First-principles data

- Cu_4 cluster on a 1T-SnS$_2$ monolayer, most stable 3D or vertical isomer: r2SCAN+rVV10 d$_{min}$(Cu-Cu) in the cluster 2.31 Å, distance to the nearest surface S atom 2.28 Å, q$_B$(cluster) 1.18 e, sum of the Hirshfeld spin moments of the cluster atoms 0.0 μ_B, binding energy of the cluster to the surface, relative to the free cluster in the same frozen geometry (positive if bound) 5.27 eV
- 3-atom Cu cluster on Cl-covered Si(100)-(2×1), each dimer atom bearing one Cl, lowest-energy flat-lying configuration: r2SCAN+rVV10 (remark: an atom lies within the surface; the flat form isn't level) d$_{min}$(Cu-Cu) in the cluster 2.36 Å, distance to the nearest surface Si atom 2.40 Å, q$_B$(cluster) 0.46 e, sum of the Hirshfeld spin moments of the cluster atoms 0.0 μ_B, binding energy of the cluster to the surface, relative to the free cluster in the same frozen geometry (positive if bound) 4.37 eV
- cluster of 3 Cu atoms on Ru(0001) precovered with 0.25 ML of O at hcp sites in a (2×2) pattern, most stable 3D or vertical isomer: r2SCAN+rVV10 (remark: the slab's magnetism may be an artefact) d$_{min}$(Cu-Cu) in the cluster 2.29 Å, distance to the nearest surface O atom 2.00 Å, q$_B$(cluster) 0.47 e, sum of the Hirshfeld spin moments of the cluster atoms 0.0 μ_B, binding energy of the cluster to the surface, relative to the free cluster in the same frozen geometry (positive if bound) 5.31 eV
- Cu_2/SiO$_2$(101) (α-cristobalite, 4.9 Si-H nm⁻²), lowest-energy flat-lying configuration: r2SCAN+rVV10 d$_{min}$(Cu-Cu) in the cluster 2.23 Å, distance to the nearest surface H atom 1.59 Å, q$_B$(cluster) -0.03 e, sum of the Hirshfeld spin moments of the cluster atoms 0.0 μ_B, binding energy of the cluster to the surface, relative to the free cluster in the same frozen geometry (positive if bound) 1.10 eV